Simulation summary

* one hafnium atom on free-standing monolayer 1H-MoS2 with oxygen in place of one sulfur of the upper face, TS for passing through the sheet: r2SCAN+rVV10 height above the mid-plane of the sheet 0.55 Å, QTAIM charge of Hf 1.94 e, atomic moment of hafnium by Hirshfeld analysis 0.00 μ_B, total magnetic moment 0 μ_B, nearest-neighbour Hf–O distance 1.93 Å, nearest-neighbour Hf–S distance 2.45 Å
* [La(H2PO4)(H2O)8]²⁺ complex in water, tricapped trigonal prismatic, singlet, ligand bound by 1 phosphoryl O, protonated at phosphoryl O ×2; ligand, in any protonation state: phosphate: B3LYP-D4/C-PCM with 12 explicit outer waters d_av(La–O_phosphoryl) 2.541 Å, mean bond length ⟨La–O_w⟩ 2.681 Å, no. of H-bonds donated to outer H₂O 11, count of accepted hydrogen bonds from outer-sphere water 6
* an isolated pair of neutral Be and Br atoms, lowest electronic state found, relative to the separate atoms: scalar-relativistic MP2 (remark: not checked against measurements) V(r = 0.35 Å) 856.1 eV, V(r = 0.4 Å) 623.3 eV, V(r = 0.45 Å) 455.3 eV, V(r = 0.5 Å) 336.2 eV, V(r = 0.6 Å) 192.8 eV, V(r = 0.7 Å) 118.6 eV
* MoSi2 in I4/mmm, C11b structure, under a constant hydrostatic pressure of 8 GPa, in tension along [001], other stresses relaxed, stress and strain counted from the hydrostatic state: DFT (r2SCAN) transverse strain perpendicular to the loading direction and to [100] at 1% tensile strain -0.2 %, transverse strain perpendicular to the loading direction and to [100] at 2.5% tensile strain -0.5 %, transverse strain perpendicular to the loading direction and to [100] at 5% tensile strain -0.9 %, transverse strain perpendicular to the loading direction and to [100] at 7.5% tensile strain -1.4 %, transverse strain perpendicular to the loading direction and to [100] at 10% tensile strain -1.8 %
* bare Ru(0001), reaction HfCp(NMe2)3 → Hf(C5H5)(NMe2)2* + NMe2* (HfCp(NMe2)3 = (cyclopentadienyl)tris(dimethylamido)hafnium) at a full inhibitor layer of diethyl sulfide (bound by Et2S → C2H5S* + C2H5*; 2.5 per nm²), 1.57 nm² cell, gas at 10 Pa: transition-state theory on rev-vdW-DF2//r2SCAN+rVV10 (remark: not checked against measurements; from a constrained structure, not a true saddle; the inhibitors move aside, over an unknown barrier; the product can fall back, so it assumes a further step that takes 1 s; with estimated vibrations) log10 of the net rate per site in s⁻¹ at 150 °C, for this reaction in the absence of competing ones -37.6, log10 of the net rate per site in s⁻¹ at 250 °C, for this reaction in the absence of competing ones -34.4, log10 of the net rate per site in s⁻¹ at 350 °C, for this reaction in the absence of competing ones -32.1
* dissociation of adsorbed BC into adsorbed B and C on the Si-terminated (10-12) surface of NbSi2: RPBE//rev-vdW-DF2 (remark: not checked against measurements) reaction energy at infinite separation of the adsorbed species 0.47 eV
* monoclinic zirconia, pair made of a H interstitial defect and a H interstitial defect (H_i–H_i), charge -1, spin 1/2, about C1 symmetry, nucleus: Zr with 7 O at 2.08 to 2.26 Å, 3.24 Å from the atom with the most spin: r2SCAN on HSE06 geometries (remark: hardly checked against measurements for such a metal; this charge is never the stable one; the orbital term is left out, and may be large; the isotropic part lacks core polarization; in a test radical the isotropic part was over 25% off the all-electron value) anisotropic component (A∥ − A_iso)/2 of the ⁹¹Zr hyperfine tensor -4.90 MHz
* N at the Σ11 (113)[1-10] STGB of Ir (fcc), interstitial impurity, 2.72 impurity atoms per nm²: PBEsol + Landauer transport (remark: the same calculation in r2SCAN missed its lab check on pure metals' clean boundaries; may not be converged) solute-induced increase in specific grain boundary resistance 0.080 fΩ m², specific resistance 0.358 fΩ m², electron reflection coefficient R (mean) 42.3 %, conductance per area from the Landauer formula 1.181 ×10¹⁵ S/m²
* clean (001) face of TiSi2 in the C54 structure, C atom (bonded to H and 2 C, and to Ti of the surface; one of 3 alike) of intact adsorbed Pt(MeCp)Me3, areal coverage of 0.64 per square nanometer: r2SCAN on r2SCAN+rVV10 geometries (remark: the thin slab distorts; the surface is metastable, as it has a lower form; partly dissociated, with a bond stretched by over 18%; at best metastable, as a reacted form is lower) ground-state q_Bader(C) -0.20 e, final-state Bader charge of C, including the core-hole charge -1.30 e, ΔN_Bader of the adsorbate (core-hole state minus ground state, overestimates charge transfer) 0.79, difference between the highest and lowest initial-state C 1s shifts of like atoms 0.22 eV
* HfO2:Ca (Pca2₁, 3.12% cation-site substitution, 1.56% of O sites vacant for charge balance), Hf31CaO63 SQS supercell, one configuration, matched to the polar phase's (111) plane at -2% biaxial strain, own lowest-energy orientation: DFT (r2SCAN) (remark: not checked against measurements) energy referenced to the polar Pca21 film 0.0 meV per formula unit
* initially bare GaAs(110) surface at HF coverage of 4.4 nm⁻², simulation cell with a 1.35 nm² cross-section parallel to the surface: r2SCAN+rVV10 average Bader charge, before surface modification, on surface Ga atoms that receive 1 added F 0.68 e, avg. Bader partial charge, surface Ga carrying 1 added F, after modification 1.18 e, initial mean bond distance to back-bonded As neighbors, intact bonds, for surface Ga that takes up 1 added F 2.416 Å, average length of the unbroken Ga–As back bonds after surface modification, for surface Ga atoms with 1 added F attached 2.439 Å
* Si(110) surface with all other sites capped by H, gain peak (mostly the Sb-H stretch of SbH2 bonded to Si) in the infrared difference spectrum (after less before, reacting groups only, field normal to the surface, 20 cm-1 line width) of the step SbH3(g) → SbH2* + H* (at two bonded surface atoms (bare Si and bare Si)), cell covering 1.3 square nanometres: r2SCAN+rVV10 (remark: the product may have lower forms) harmonic wavenumber 1920 cm^-1
* the aqueous cleavage of the Si-N bond of SiF3-N(SiH3)2 (a cluster model of silicon nitride) by F⁻, 3 further explicit waters, etchant at 1 mol/L, associative path: ωB97M-V/C-PCM//B3LYP-D4 (remark: this method missed its lab check) free energy of the pre-reaction complex with respect to the isolated reactants at 25 °C 45.3 kJ/mol, ΔG of the first intermediate (adduct) vs. separated reactants at 25 °C -31.4 kJ/mol, Gibbs energy of the Si–O bond-forming transition state (TS2) at 25 °C measured from the reactants at infinite separation -16.0 kJ/mol, G(INT2, adduct) − G(separated reactants) at 25 °C -22.6 kJ/mol, relative free energy of TS3 (3 H transfers, 25 °C, isolated reactants = 0) 28.8 kJ/mol, Gibbs energy ΔG at 25 °C of the third intermediate (an adduct) referenced to infinitely separated reactants -40.0 kJ/mol
* gas-phase dissociation ZrCl4(NHMe2) → ZrCl4 + HNMe2: ωB97M-V//ωB97X-D3(BJ) (remark: not checked against measurements) bond dissociation energy at 0 K 1.11 eV
* amorphous In-Ga-Zn-O (In:Ga:Zn = 2:2:1), O atom (bonded to 1 In, 1 Ga and 2 Zn; 3.45 Å from the defect) at interstitial H (charge -1; as a hydroxyl; nearest metals Zn at 2.3 Å, Ga at 2.4 Å, Ga at 2.4 Å, In at 2.8 Å and In at 2.9 Å): DFT (r2SCAN) (remark: such values missed their lab check; a learned potential made the glass; it may ionize in a larger cell; metals trap two of the electrons, and in HSE06 such forms are almost never as stable as charge +1) ¹⁷O quadrupolar coupling constant C_Q 1.64 MHz, EFG asymmetry parameter η 0.72
* reaction MoH2Cp2* + H* → MoH2(Cp)* + CpH* on Mo(110): optB88-vdW//rev-vdW-DF2 (remark: this method puts whole depositions too far uphill) reaction energy at infinite separation of the adsorbed species -1.31 eV
* bimolecular gas-phase exchange ZrF4 + AlI3 → ZrF3I + AlFI2: r2SCAN-D4//ωB97X-D3(BJ) (remark: not checked against measurements) Δ_rH(298 K) 3.0 kJ/mol
* F adsorbed on clean W(110), coverage 4.7 nm⁻², simulation cell with a 0.85 nm² cross-section parallel to the surface: r2SCAN+rVV10 average Bader charge, before surface modification, on surface W atoms that receive 1 added F -0.07 e, avg. Bader partial charge, surface W carrying 1 added F, after modification 0.22 e, average initial length of the W–W back bonds left unbroken by the modification, for surface W atoms that bond to 1 added F 2.717 Å, avg. W-W back bond length, modified surface, intact bonds, surface W with 1 added F 2.727 Å
* RuAl (CsCl prototype), Σ5 (310)[001] symmetric tilt GB, Co on Al site, Al-site substitution, d = 2.0 Å from the GB plane, GB area per solute 0.84 nm²: DFT (r2SCAN) (remark: not checked against measurements) ΔE_seg from a substitutional site in bulk RuAl (negative = attractive) -0.12 eV
* bare (0001) surface of α-Al2O3, band of the antisymmetric Al-O stretch of O bonded to three Al and Hf (mixed with the skeletal bend at Al bonded to six O; one mode per cell) at the reacting site after the step HfCl4 → HfCl3* + Cl*, cell covering 1.4 square nanometres: rev-vdW-DF2 (remark: the product may have lower forms) mean bond length ⟨r⟩ of the stretching bonds 1.798 Å
* anation of [VOF3(H2O)]⁻ by F⁻ to [VOF4]²⁻ in aqueous media (leaving group H2O): ωB97M-V/SMD//B3LYP-D4 with no outer waters (remark: this method missed its lab check; the method's mean absolute error on like measurements is 8.1 log units) base-10 logarithm of the binding constant K at 25 °C 11.5, ΔG° of reaction at 25 °C -65.5 kJ/mol
* gas-phase ion-pair process e⁻ + CH3CHFCH3 → CH3CHF⁺ + CH3⁻ + e⁻, parent molecule: 2-fluoropropane: B2GP-PLYP-D3(BJ)//ωB97X-D3(BJ) (remark: not checked against measurements) thermochemical reaction threshold ΔE(0 K) 11.70 eV
* amorphous InGaZnO4 of low density (5.24 g/cm³), Zn atom (bonded to 4 O; 3.70 Å from the defect) at interstitial H (charge -1; as a hydroxyl; nearest metals In at 2.6 Å, Zn at 2.6 Å, Ga at 3.0 Å, Ga at 3.0 Å and Ga at 3.1 Å): DFT (r2SCAN) (remark: such values missed their lab check; a learned potential made the glass; metals trap two of the electrons, and in HSE06 such forms are almost never as stable as charge +1) ⁶⁷Zn quadrupole coupling C_Q (eQV_zz/h) 25.3 MHz, EFG asymmetry parameter η 0.30
* potassium graphite in Fddd, No. 70, r2SCAN-relaxed structure, a < b < c: r2SCAN + Boltzmann transport with a constant mean free path (remark: not checked against measurements) Δρ_⊥/ρ_0 (orbital, averaged over three axes, Bλ = 100 T·nm) 2.1 %, Δρ_⊥/ρ_0 (orbital, averaged over three axes, Bλ = 1000 T·nm) 62 %, longitudinal orbital MR (three-axis average, field × mean free path = 100 T nm) 1.2 %, longitudinal orbital MR (three-axis average, field × mean free path = 1000 T nm) 24 %
* gaseous GaH(OMe)2, name: hydridodimethoxogallium: ωB97X-D3(BJ) Ga–H distance (center to ligand) 1.544 Å, shortest center-to-ligand Ga-O distance 1.770 Å, longest Ga–O distance from the central atom to a ligand 1.782 Å, smallest H–Ga–O bond angle 123 °, maximum bond angle θ(H-Ga-O) 124 °, oxygen–gallium–oxygen angle 114 °
* a Si dangling bond (backed by three O) near the interface of SiO2 on Si(001) (model 2), 2.6 Å into the amorphous SiO2 from interface 1, total charge 0, reaction: Si-H + NH3 → Si-NH2 + H2: DFT (r2SCAN) (remark: one path at one site in one model; only H's modes are counted; not checked against measurements) ZPE correction to the forward barrier (H) -0.165 eV, zero-point correction to the forward migration or reaction barrier for ²H -0.117 eV, zero-point vibrational energy correction to the reverse activation barrier, ordinary hydrogen (¹H) 0.065 eV, change in reverse barrier height due to zero-point energy, D case 0.046 eV, reaction-energy shift from zero-point motion for ¹H -0.230 eV, ΔE_ZPE (reaction, D) -0.163 eV
* gaseous WOS, name: oxosulfidotungsten: B2GP-PLYP-D3(BJ)//ωB97X-D3(BJ) (remark: not checked against measurements; a ground state's spin is unsure) vertical electron affinity EA_v 2.00 eV, adiabatic electron affinity EA_ad 2.07 eV
* gas-phase ligand exchange Pt(CH3)2(cod) + Si2H6 → PtH(CH3)(cod) + CH3SiH2SiH3, cod: 1,5-cyclooctadiene: transition-state theory with Eckart tunneling on ωB97M-V//ωB97X-D3(BJ) (remark: not checked against measurements; part of the path wasn't followed, so the barrier may be higher) log10(k_∞/cm³ molecule⁻¹ s⁻¹) at 100 °C -23.5, log10(k_∞/cm³ molecule⁻¹ s⁻¹) at 200 °C -21.8, log10(k_∞/cm³ molecule⁻¹ s⁻¹) at 300 °C -20.7, log10(k_∞/cm³ molecule⁻¹ s⁻¹) at 400 °C -19.9
* gas-phase dissociative electron attachment e⁻ + PtCp(OH) → Pt(OH)⁻ + Cp: r2SCAN-D4//ωB97X-D3(BJ) (remark: not checked against measurements) thermochemical reaction threshold ΔE(0 K) 1.66 eV
* gaseous SiHI2, name: diiodosilyl radical: binary-encounter-Bethe (BEB) theory on Hartree-Fock orbitals with an ωB97M-V threshold (remark: not checked against measurements) total EI cross section (70 eV) 13.8 Å², total EI cross section (100 eV) 12.5 Å², total EI cross section (200 eV) 8.99 Å², total EI cross section (500 eV) 4.88 Å², total EI cross section (1000 eV) 2.87 Å²
* tantalum trialuminide in I4/mmm, No. 139, Cl substituting for Al in an off-center position, Al 4d site, D0_22 structure: DFT (r2SCAN) (remark: not checked against measurements) formation energy above that of the most favorable Cl site, at the Al-rich extreme where the formation energy of a native defect falls to zero 3.22 eV, formation energy above that of the most favorable Cl site, at the Ta-rich extreme where the formation energy of a native defect falls to zero 0.24 eV, formation energy relative to the most stable Cl site, at the midpoint of the chemical potential range 1.57 eV
* MoSi2-type PdTi2, DFT-r2SCAN optimised crystal structure: r2SCAN + Boltzmann transport with a constant relaxation time (remark: this method missed its lab check on Hall coefficients for a constant mean free path) ordinary low-field Hall coefficient R_H for B ∥ a at 295 K (negative for electrons) 0.681 ×10⁻¹⁰ m³/C, low-field ordinary Hall coeff. (295 K, B ∥ c, n-type negative) -0.726 ×10⁻¹⁰ m³/C, direction-averaged initial slope dρ_H/dB of the ordinary Hall resistivity at 295 K (negative if electron-like) 0.212 ×10⁻¹⁰ m³/C